Calculations on interstitial oxygen near the interface between amorphous ZrO2 and the underlying amorphous Al2O3 (2.7 Å into the amorphous Al2O3 from interface 1, bonded to 1 Al + 1 O at charge +2, bonded to 2 Al + 1 Zr at charge -2, Fermi level at the VBM of amorphous ZrO2, against O2 molecules) with HISS (remark: one site in one model; its depth differs with its charge; not checked against measurements) yield a formation energy of the -2 charge state of 5.76 eV. Calculations on Ir(cyclo[C(CH2CH2)CHCHCHCH])(cod) adsorbed on Ir(100) (cod: 1,5-cyclooctadiene) with rev-vdW-DF2 (remark: this method missed its lab check; an adsorbate's ring lies on the surface, and has nearly left its metal) yield a formation energy w.r.t. Ir(s) + CH4(g) + H2(g) of 10.86 eV. Calculations on NH2* on hfac-precovered Rh(111) (1.3 hfac/nm²) (1.57 nm² cell, hfac: hexafluoroacetylacetonate) with rev-vdW-DF2 (remark: this method missed its lab check on clean surfaces) yield a formation energy ΔEf with respect to gaseous NH3 and H2 of -0.72 eV. With HSE06, we obtain for interstitial O near the SiO2/Al0.25Ga0.75N interfaces on both polar faces (5.7 Å into the amorphous SiO2 from interface 2, the N face, (000-1), of Al0.25Ga0.75N against SiO2, bonded to 1 O + 1 Si at charge +1, bonded to 1 Ga + 1 Si at charge -2, Fermi level at the VBM of Al0.25Ga0.75N, against O2 molecules) (remark: one site in one model; includes a wider rearrangement of the stack; the defect moves or rebonds away from this site; not converged with the cell's size; its depth differs with its charge; not checked against measurements) a formation energy of the -2 charge state of 6.21 eV.